Simulation summary

## monoclinic AsB4N2P (space group Cm)
r²SCAN results
avg. 1NN shell distance (B site): 1.759 Å